RPBE//rev-vdW-DF2 run on CH3N(CH)CH2CH2N(CH2)CH3 adsorbate on the Al/Co-terminated CoAl(110) facet (remark: the same calculation in rev-vdW-DF2 missed its lab check; some starts fell apart, so it may be short-lived) finished: formation energy taking CH4(g), NH3(g) and H2(g) as reference states = 8.78 eV
PBEsol ΔSCF on r2SCAN+rVV10 geometries run on α-cristobalite SiO2(101) surface with 4.9 single silanol groups per nm², C atom (in C6H17N3Sn; bonded to 3 H and N; one of 5 alike) of the adsorbed product of the step O-Sn(NMe2)3* + H → O-Sn(NMe2)2(NMeCH2)* + H2 (earlier: Sn(NMe2)4 binds at O-H and loses NMe2 as HNMe2), areal coverage of 0.61 per square nanometer (remark: its lab check passed, but had no case like this; the product may have lower forms) finished: C 1s XPS binding energy referred to the vacuum level of the surface before adsorption and calibrated to a single measured peak = 291.34 eV
ωB97M-V/SMD//B3LYP-D4 with no outer waters run on MoO3Cl2(H2O)²⁻ ion in water solution, S = 0 state in a distorted octahedral environment finished: Wiberg bond index (WBI) between Mo and Cl = 0.32, smallest Mo–O(oxo) WBI = 1.50, max WBI(Mo–O_oxo) = 1.54, Mo–OH2 Wiberg bond index = 0.16
CCSD(T)//PBE0-D3(BJ) run on gas-phase reaction BiH2(OiPr) → BiH2(OH) + propene (remark: not checked against measurements) finished: enthalpy of activation at 298 K (one step) = 246.7 kJ mol⁻¹
r2SCAN run on amorphous ternary oxide containing indium and zinc in a mole ratio of 1 to 1, O atom (bonded to 3 In and 1 Zn; 3.77 Å from the defect) at interstitial H (charge -1; as a hydroxyl; nearest metals In at 2.6 Å, Zn at 2.6 Å, In at 2.6 Å, Zn at 2.7 Å and In at 2.9 Å) (remark: such values missed their lab check; a learned potential made the glass; it may ionize in a larger cell; metals trap two of the electrons, and in HSE06 such forms are almost never as stable as charge +1) finished: C_Q(¹⁷O) = -2.11 MHz, quadrupolar asymmetry parameter ηQ = 0.70
r2SCAN+rVV10//PBE0-D3(BJ) run on gas-phase reaction vtms → Si(CH2)(CH3)2 + C2H4, vtms: vinyltrimethylsilane, SiC5H12 (remark: not checked against measurements) finished: reaction enthalpy at 298 K = 222.1 kJ mol⁻¹
LAK + defect scattering theory run on Ir [Fm-3m], Al on Ir's site (remark: spin-orbit coupling would change it) finished: residual resistivity increase per at.% of defects, dilute limit = 3.92 μΩ cm per at.%
r2SCAN+rVV10 run on adsorbate-free Rh (111) facet, surface Rh atom (bonded to H and 9 Rh, and to Si of the adsorbate; 0.1 Å above the adsorbate-free surface's top heavy atom; one of 6 alike) beside reacted trisilylamine (split into H3NSi3 (on Rh) and 6 × H (on Rh)), areal coverage of 1.01 per square nanometer (remark: other products may be lower) finished: length of the Rh–H bond = 1.78 angstrom, min. Rh-Rh bond distance = 2.66 angstrom, longest Rh-Rh bond distance = 2.75 angstrom, Rh(surface)-Si(adsorbate) bond distance = 2.30 angstrom
HISS run on H_O (one H on an O site) in amorphous In-Ga-Zn oxide with In:Ga:Zn = 3:1:1, avg. over sites (remark: a learned potential made the glass; not checked against measurements; leaves out sites that trap nothing, so probably too deep for the whole film; some of its traps are shallow in r2SCAN, and may ionise in a larger cell) finished: (-1/+1) thermodynamic transition level below the conduction band edge = -0.75 eV, thermodynamic transition level ε(+1/-1) measured downwards from the CBM, after any downhill hop in each charge state = -0.83 eV
optB88-vdW//r2SCAN+rVV10 run on amorphous Al2O3 with 7.2 OH per 100 Å² of surface, reaction O-H* + BuCCH → O-(BuCCH·H)* (BuCCH = 1-hexyne), cell footprint 1.11 nm² (remark: r2SCAN+rVV10 missed its lab check on barriers; one patch of a glass that a learned potential made; other bonds change too; the slab has a lower form) finished: saddle-point energy relative to the isolated reactants = 0.45 eV
CCSD(T)//ωB97X-D3(BJ) run on dissociative electron ionisation of an isolated TeOCl2 molecule giving neutral TeOCl, Cl⁺ and 2 outgoing electrons (remark: not checked against measurements) finished: thermochemical threshold at 0 K = 15.54 eV
r2SCAN+rVV10 with PBEsol's Born charges and ε∞ run on N-substituted TiO2 (rutile phase, 2 N replacing O, 1 O vacancy, 16 f.u. cell), single-domain Cm phase, lowest-energy configuration sampled, clamped at its stress-free lattice, 0 K, parent rutile axes ordered a ≤ b (remark: this method missed its lab check; the cell is polar, so this may be a frozen ferroelectric's response; undoped rutile TiO2 comes out much too soft) finished: ΔD/(ε0 ΔE) along c between E = ±1 MV/cm = 263, P(1 MV/cm) − P(0) along c in the stiffer sense = 18.57 μC/cm², Wst at 1 MV/cm (along c, stiffer sense) = 7.43 J/cm³, electric polarisation induced by a 1 MV/cm field in the more polarisable sense of the c axis = 27.76 μC/cm², U_stored (E = 1 MV/cm, E ∥ c, softer polarity) = 10.75 J/cm³
r2SCAN+rVV10 run on hydrogenated amorphous carbon with 36 atomic percent hydrogen (simulated as C96H54), one N2 molecule, at rest in the lowest-energy site of one cell, centered 2.67 Å from the nearest atom of the pristine glass, shortest contact N–H 2.53 Å (remark: the glass is a bond-switching model; for the intact gas, which may also react with the glass) finished: net Bader charge on the molecule = -0.04 e, intramolecular bond length = 1.114 angstrom, max. glass-atom displacement = 0.03 angstrom, E_strain (glass) = 0.00 eV
r2SCAN with HSE06 band edges run on rhombohedral BaTiO3 [R3m], interstitial Al, in the growth that favours it most, with chemical potentials relative to the elements of -0.63 eV for Al (remark: a lower state may be missing; not checked against measurements) finished: formation energy at the VBM for charge state +3 = -6.33 eV, formation energy at the VBM for charge state +2 = -2.94 eV, defect formation energy E^f for a mid-gap Fermi level = -0.39 eV
rev-vdW-DF2 run on pseudomorphic Zn overlayer on Al(111) (remark: the same calculation in r2SCAN+rVV10 missed its lab check on wetting) finished: ΔEf (ML 1) per atom vs. unstrained bulk metal, negative for wetting = -0.03 eV, layer-resolved formation energy per atom, ML 2, relative to unstrained bulk metal = 0.03 eV, layer-resolved formation energy per atom, ML 3, relative to unstrained bulk metal = 0.01 eV, change in surface energy on adding the first monolayer, relative to the bulk metal = -0.07 J/m^2, mean adatom binding energy in the first ML, gas-phase atom reference (positive = bound) = 1.14 eV, ΔE_bury per atom (first ML beneath one substrate layer) = 0.07 eV
PBEsol run on TiO2 with a rutile-type crystal structure, (001) film clamped to the lattice of RuO2, space group P42/mnm, the ideal rutile cell's axes a ≤ b, single domain at 0 K and fixed strain (remark: the same calculation in r2SCAN+rVV10 missed its lab check; undoped rutile TiO2 comes out much too soft) finished: out-of-plane dielectric constant between fields of ±1 MV/cm = 294, P_ind normal to the film (E = 1 MV/cm) = 25.97 μC/cm², out-of-plane energy storage density at 1 MV/cm = 11.37 J/cm³
harmonic transition-state theory on RPBE//rev-vdW-DF2 run on cleavage of chlorine from surface-bound SiHCl3, with SiHCl2 and Cl both staying adsorbed, on TaSi2(10-12) terminated by silicon (remark: a lower path, on which other bonds change too, may exist) finished: log10 of the reverse rate constant in s⁻¹ at 300 °C, per site at unit coverages = 2.9, log₁₀ of the surface reaction probability per collision from the gas phase at 300 °C = -11.8
r2SCAN+rVV10 run on phosphosilicate glass (PSG) with P:Si = 1:8 (Si32P4O74 model), reaction P=O + HF → P(F)-OH of one molecule with one P=O bond, at an individual P=O group chosen for a low-lying transition state, bond distance 1.46 Å, target P bearing 4 O, the group's O linked to 1 P (remark: this method missed its lab check on reaction energies; the glass is a bond-switching model) finished: free energy change of the reaction at 25 °C with every gaseous species at 1 bar = 0.36 eV, free energy change of the reaction at 400 °C with every gaseous species at 1 bar = 0.96 eV, free energy change of the reaction at 900 °C with every gaseous species at 1 bar = 1.74 eV
PBE0-D3(BJ)//ωB97X-D3(BJ) run on gas-phase dissociative ionization e⁻ + AlH3(PMe3) → AlH2(PMe3) + H⁺ + 2 e⁻ (remark: not checked against measurements) finished: thermochemical threshold at 0 K = 17.02 eV
r2SCAN+rVV10 run on hydroxylated (-111) face of monoclinic-phase HfO2 with singly coordinated OH at 2.3 nm⁻² and bridging OH at 2.3 nm⁻², band of the antisymmetric deformation of CH3 bonded to C (2 modes per cell) at the reacting site after the step O-H* + ZnEt2 → O-ZnEt* + C2H6, cell covering 1.3 square nanometres (remark: not checked against measurements; the product may have lower forms) finished: integrated IR absorption intensity per cell, polarised along the surface normal = 1.1 km/mol
r2SCAN+rVV10 run on F adsorbed on clean TiN(100), coverage 5.6 nm⁻², simulation cell with a 0.71 nm² cross-section parallel to the surface finished: broken backbonds per supercell = 0.0
harmonic transition-state theory on optB88-vdW//rev-vdW-DF2 run on CH2N* dissociation to HCN* + H* on the RhAl(110) surface exposing both Al and Rh (remark: the same calculation in rev-vdW-DF2 missed its lab check on barriers) finished: log10 of the forward rate constant in s⁻¹ at 200 °C = 2.3, log10 of the forward rate constant in s⁻¹ at 300 °C = 4.3, log10 of the forward rate constant in s⁻¹ at 400 °C = 5.6, log10 of the reverse rate constant in s⁻¹ at 300 °C, per site at unit coverages = 5.4
transition-state theory on optB88-vdW//r2SCAN+rVV10 run on bare Mo(110), reaction BuPO3H2 → PC4H11O2* + O* (BuPO3H2 = butylphosphonic acid), 1.12 nm² cell, gas at 10 Pa (remark: r2SCAN+rVV10 missed its lab check on sticking probabilities; with estimated vibrations) finished: log10 of the net rate per site in s⁻¹ at 150 °C, ignoring competing reactions = 4.1, log10 of the net rate per site in s⁻¹ at 250 °C, ignoring competing reactions = 4.3, log10 of the net rate per site in s⁻¹ at 350 °C, ignoring competing reactions = 4.3, log10 of the net rate per site in s⁻¹ at 450 °C, ignoring competing reactions = 4.2
r2SCAN on HSE06 geometries run on monoclinic InGaZnO4 (IGZO) [P2/m], aluminum-fluorine pair (Al_Ga–F_i), Ga and Zn ordered in rows, charge +2, spin 3/2, about C1 symmetry, nucleus: O with 1 Ga at 1.91 Å and 2 Zn at 2.04 Å, 5.87 Å from the atom with the most spin finished: nuclear quadrupole coupling constant of ¹⁷O = -8.05 MHz, atomic spin population (Voronoi partitioning) = 0.582 electrons